Simulation summary

| Compound | Space group | System | Functional | Result | observed |
|---|---|---|---|---|---|
| monoclinic lanthanum iridium oxide La2IrO6 | P21/c | - | DFT (r2SCAN) | density 7.12 g/cm³; energy above competing phases -31 meV/atom; cohesive energy 6.03 eV/atom | - |
| cubic cesium indium fluoride CsInF3 | Fm-3m | - | DFT (r2SCAN) | density 4.89 g/cm³; energy above competing phases 43 meV/atom; cohesive energy 3.87 eV/atom | - |
| MgZnTi2O6 | R3 | - | DFT (r2SCAN) | density 4.56 g/cm³; energy above competing phases 4 meV/atom; cohesive energy 5.90 eV/atom | - |
| Pb27Ti2MoO33 | P1 | - | r2SCAN+rVV10 | density 9.18 g/cm³; energy above competing phases 22 meV/atom; cohesive energy 4.58 eV/atom; states at Fermi level 0.09 per eV per atom | - |
| AgCuCdSiTe4 | I-4 | - | r2SCAN+rVV10 | density 5.84 g/cm³; energy above competing phases 12 meV/atom; cohesive energy 3.11 eV/atom | - |
| trigonal intermetallic Sc2Rh3Ga | P-3m1 | - | DFT (r2SCAN) | density 8.43 g/cm³; energy above competing phases 15 meV/atom; cohesive energy 5.56 eV/atom; states at Fermi level 0.15 per eV per atom | - |
| trigonal gallium vanadium oxide Ga2V4O9 | P-3c1 | - | r2SCAN+rVV10 | density 5.47 g/cm³; energy above competing phases 36 meV/atom; cohesive energy 5.91 eV/atom | - |
| orthorhombic neodymium chromium boride NdCrB4 | Pbam | spin polarisation off | r2SCAN+rVV10 | density 6.41 g/cm³ | - |
| HfO2 | P42/nmc | - | r2SCAN+rVV10 | density 10.61 g/cm³; energy above competing phases 41 meV/atom; cohesive energy 7.95 eV/atom | HfO2 (phase not stated): density = 10.2 g/cm³, cohesive energy = 7.98 eV per atom (atomization enthalpy at 298 K, from measured heats, thermochemical cycle) |
| monoclinic ordered Ga0.75Al0.25N | Pm | - | DFT (r2SCAN) | density 5.45 g/cm³; energy above competing phases 4 meV/atom; cohesive energy 4.80 eV/atom | - |
| tetragonal iron aluminum silicide Fe5Al2Si | I4/mmm | - | DFT (r2SCAN) | density 6.32 g/cm³; energy above competing phases 85 meV/atom; cohesive energy 4.56 eV/atom; states at Fermi level 0.50 per eV per atom | - |
| trigonal GeSb2Te4 | - | - | r2SCAN+rVV10 | density 6.33 g/cm³; energy above competing phases 8 meV/atom; cohesive energy 2.91 eV/atom | density = 6.467 g/cm³ (stable, layered, calculated from lattice parameters) |
| kesterite Cu2ZnSnS4 | - | - | DFT (r2SCAN) | density 4.60 g/cm³; energy above competing phases 2 meV/atom; cohesive energy 3.62 eV/atom | density = 4.56 g/cm³ (kesterite) |
| orthorhombic Si2Te | Cmcm | - | r2SCAN+U+rVV10 | density 3.93 g/cm³; energy above competing phases 53 meV/atom; states at Fermi level 0.08 per eV per atom | - |
| monoclinic Ag8Cu16Sb8Te32Cl | Cm | spin polarisation off | r2SCAN+rVV10 | density 6.16 g/cm³; cohesive energy 3.04 eV/atom; states at Fermi level 0.204 per eV per atom | - |
| monoclinic yttrium rhodium germanide Y2RhGe | P21/m | - | DFT (r2SCAN) | density 6.57 g/cm³; energy above competing phases 49 meV/atom; cohesive energy 5.31 eV/atom; states at Fermi level 0.63 per eV per atom | - |
| triclinic barium copper zirconium oxide Ba7Cu24ZrO32 | P1 | - | DFT-PBEsol | density 5.65 g/cm³; energy above competing phases 84 meV/atom; states at Fermi level 0.20 per eV per atom | - |
| Cu16CoGa15Se24S8 | P1 | - | DFT (r2SCAN) | density 5.31 g/cm³; energy above competing phases 6 meV/atom; cohesive energy 3.62 eV/atom; states at Fermi level 0.17 per eV per atom | - |
| Mg3NiRh2 | Cmmm | - | DFT (r2SCAN) | density 6.49 g/cm³; energy above competing phases 14 meV/atom; cohesive energy 3.81 eV/atom; states at Fermi level 0.45 per eV per atom | - |
| cubic intermetallic Li2IrAl | F-43m | - | DFT-PBEsol | density 7.44 g/cm³; energy above competing phases 44 meV/atom; states at Fermi level 0.28 per eV per atom | - |
| rhombohedral bismuth magnesium tin oxide Bi2MgSnO6 | R3 | - | DFT (r2SCAN) | density 8.19 g/cm³; energy above competing phases 31 meV/atom; cohesive energy 4.42 eV/atom | - |
| orthorhombic lead copper oxide PbCuO2 | Imma | - | DFT (r2SCAN) | density 8.87 g/cm³; energy above competing phases 37 meV/atom; cohesive energy 4.07 eV/atom | - |
| Ne63Tl | Fm-3m | - | rev-vdW-DF2 | density 1.57 g/cm³; energy above competing phases 35 meV/atom; states at Fermi level 0.24 per eV per atom | - |
| trigonal NaNiIO6 | P312 | - | r2SCAN+U | density 4.62 g/cm³ | - |